DFT results

Ba2PbF6 in Immm, +1.6% biaxial strain in the (010) plane, other dimensions held
functional: DFT (PBEsol)
wavenumber of the lowest-lying optical phonon at the Brillouin zone centre (negative if imaginary): -30.70 1/cm

SSnTe₂Tl₂ in P3m1
functional: PET-OMAD-S (machine-learned potential)
C44: 14.98 GPa
Poisson's ratio (Hill): 0.369
polycrystalline longitudinal sound velocity: 2.749 km s⁻¹
polycrystalline transverse sound velocity: 1.254 km s⁻¹
Debye temperature from elastic constants: 137.7 K

carbon bisulfide (CS₂) in R-3c
functional: HSE06+D3(BJ)
computed band gap: 3.80 eV

PtSi₃Sr in I4mm
functional: PET-OMAD-S (machine-learned potential)
V/N: 18.2 A^3/atom

Ca4TaNbN6 in C2
functional: revTPSS
remark: doubtful: it includes the strain energy of another functional's geometry
E_form: -1.21 eV atom⁻¹

PtRu₂ in C2/c
functional: DFT (PBEsol)
dimensionless electron–phonon coupling λel-ph: 0.497
electron MFP at 300 K: 4.469 nm

Cl₄Co₄OS₃ in P3m1, in the Ir₄S₃OCl₄ lattice
functional: BEEF-vdW
remark: doubtful: it relaxed to a cell whose proportions differ from the given one's by over 8%
net spin moment: 0.00 Bohr magnetons per atom

ordered BeHg₀.₅Zn₁.₅O₃ in P3m1
functional: hybrid DFT (HSE06)
computed band gap: 1.19 eV